Computed values

Ge, nitrogen substitutional (NGe), at the measured lattice, charge +1, Td symmetry by HSE06 -> average distance between the defect N and its 4 neighbouring Ge atoms in a supercell of 64 lattice sites sampled at a single k-point 2.127 Å